Calculated properties

When orthorhombic C5H9N3 (P212121, No. 19) is calculated with r²SCAN+rVV10, the electron occupation of the 2p subshell per carbon atom is 2.8, the C 2p-band center vs. VBM (occupied states) is -6.06 eV, the electron occupation of the 1s subshell per hydrogen atom is 0.6, the H 1s-band center vs. VBM (occupied states) is -6.49 eV, the electron occupation of the 2p subshell per nitrogen atom is 3.6 and the N 2p-band center vs. VBM (occupied states) is -5.40 eV.
When triclinic ScCrV2O6 (P1, No. 1) is calculated with r²SCAN+U shifted to the HSE06 gap, the index of refraction at 589 nm along a principal axis tilted 56° from a is 2.29, the 589 nm refractive index for polarization 23° off the c-axis is 2.32 and the refractive index at 589 nm for light polarized at 28° to b is 2.40.
We ran r²SCAN on IrSn (P6/mmm) and found that its plasma energy ħω_p is 5.67 eV, its rms electron group velocity at E_F is 9.69 ×10⁵ m/s, its interconnect figure of merit ρλ is 15.3 ×10⁻¹⁶ Ω m², its smallest principal plasma frequency is 2.58 eV, its maximum plasma energy ħω_p is 9.11 eV and its ρ_0λ along the best axis is 6.21 ×10⁻¹⁶ Ω m².
When rhombohedral NbSb3(PO4)6 (R3, No. 146) is calculated with r²SCAN, the convex hull distance ΔE_hull is 2 meV/atom, the cohesive energy E_c is 5.18 eV atom⁻¹, the mass density is 3.62 g/cm3 and the ΔE_f with SOC is -2.157 eV atom⁻¹.
When Zr3Se (P42/n) is calculated with r²SCAN, the rigidity modulus is 53.8 GPa, the elastic modulus is 140 GPa, the transverse contraction ratio is 0.31, the mass density is 7.10 g/cm3, the bulk modulus −V(∂P/∂V) is 121 GPa and the A^U is 0.02.
When orthorhombic Ti6RuZn5 (Cmmm, No. 65) is calculated with r²SCAN, the imaginary part of the dielectric constant due to interband transitions at 3 eV is 13 and the imaginary part of the dielectric constant due to interband transitions at 5 eV is 6.0.
When Tm3Cu4Sn4 (C2/m) is calculated with r²SCAN, the B_0 is 94 GPa.
When rhombohedral CuSb3(PO4)6 (R3, No. 146) is calculated with r²SCAN, the rigidity modulus is 50.4 GPa, the elastic modulus is 123 GPa, the transverse contraction ratio is 0.22, the mass density is 3.80 g/cm3, the bulk modulus −V(∂P/∂V) is 73.5 GPa and the A^U is 0.41.
We ran r²SCAN on hexagonal NbCoRu (P63/mmc, No. 194) and found that its Nb 4d contribution to N(E_F) in states per eV per Nb atom is 0.44, its Co 3d contribution to N(E_F) in states per eV per Co atom is 0.51 and its Ru 4d contribution to N(E_F) in states per eV per Ru atom is 0.45.
When cubic Ra2GdSbO6 (Fm-3m, No. 225) is calculated with r²SCAN, the cell volume per atom is 15.8 Å^3/atom.
We ran r²SCAN on tetragonal MnNi7As2 (I4/mmm, No. 139) and found that its Mn 3d contribution to N(E_F) in states per eV per Mn atom is 0.30, its Ni 3d contribution to N(E_F) in states per eV per Ni atom is 0.64, its As 4s contribution to N(E_F) in states per eV per As atom is 0.036 and its As 4p contribution to N(E_F) in states per eV per As atom is 0.35.
When Ca2Ta2O6F (Fd-3m) is calculated with r²SCAN, the Ta-site μ_spin magnitude (incl. SOC) is 0.16 μ_B and the total spin magnetic moment with spin-orbit coupling is 0.94 μB per formula unit.
We ran r²SCAN on Sr4Pd3Ge (Pmm2) and found that its plasma energy ħω_p is 2.67 eV, its rms electron group velocity at E_F is 4.07 ×10⁵ m/s, its interconnect figure of merit ρλ is 31.4 ×10⁻¹⁶ Ω m², its smallest principal plasma frequency is 1.44 eV, its maximum plasma energy ħω_p is 3.52 eV and its ρ_0λ along the best axis is 20.3 ×10⁻¹⁶ Ω m².
We ran r²SCAN on tetragonal MgTi4Pt5 (P4/mmm, No. 123) and found that its electronic density of states N(E_F) with SO coupling is 0.48 per eV per atom and its cohesive energy including spin-orbit coupling is 5.57 eV atom⁻¹.
When orthorhombic Na2Pb2(CO3)3 (Amm2, No. 38) is calculated with r²SCAN, the average Bader volume per Na atom is 9.0 Å^3, the average Bader volume per Pb atom is 20.4 Å^3, the average Bader volume per C atom is 3.4 Å^3 and the average Bader volume per O atom is 16.0 Å^3.
We ran r²SCAN+U shifted to the HSE06 gap on Ta3W(PO4)6 (R3) and found that its theoretical absorption onset relative to the band gap is 0.06 eV, its direct absorption onset at α = 10 μm⁻¹ is 4.34 eV, its 589 nm absorption coefficient due to k-conserving transitions is 0.073 per μm and its ideal solar cell efficiency for a 0.5 μm thick absorber with direct absorption only is 19.7 %.
We ran r²SCAN on monoclinic Y4RuPd (C2/c, No. 15) and found that its electron occupation of the 4d subshell per yttrium atom is 2.0, its band center ε_4d − E_F of occupied Y states is -1.75 eV, its electron occupation of the 4d subshell per ruthenium atom is 7.5, its band center ε_4d − E_F of occupied Ru states is -2.20 eV, its electron occupation of the 4d subshell per palladium atom is 9.3 and its band center ε_4d − E_F of occupied Pd states is -3.43 eV.
When orthorhombic EuZnSn (Pnma, No. 62) is calculated with r²SCAN, the ΔE_f is -0.62 eV atom⁻¹.
When AlSiO3(OH) (P21/c) is calculated with r²SCAN, the average electron effective mass is 0.43 m0.
We ran r²SCAN+rVV10 on triclinic CsBi2Br7 (P-1, No. 2) and found that its convex hull distance ΔE_hull is 0.0 meV/atom, its cohesive energy E_c is 2.72 eV atom⁻¹, its mass density is 5.15 g/cm3 and its ΔE_f with SOC is -1.029 eV atom⁻¹.
When triclinic Ag2PbPuCl8 (P-1, No. 2) is calculated with r²SCAN+U, the ΔE_f is -1.38 eV atom⁻¹.
When orthorhombic TiNiRuPt (Pmmm, No. 47) is calculated with r²SCAN, the mean imaginary dielectric constant ε₂ due to interband transitions at wavelengths of 800 to 2500 nm is 39.
We ran r²SCAN on orthorhombic WCo3 (Pmmn, No. 59) and found that its average Bader volume per W atom is 13.7 Å^3 and its average Bader volume per Co atom is 10.9 Å^3.
We ran r²SCAN on orthorhombic SrBiO2I (Cmcm, No. 63) and found that its Pugh's ductility index (B/G) is 1.80, its speed of sound (longitudinal) is 3.33 km s⁻¹, its sound velocity v_T (shear mode) is 1.88 km s⁻¹, its mean sound speed is 2.09 km s⁻¹, its T_D is 218 K and its κ_L,min is 0.48 W/mK.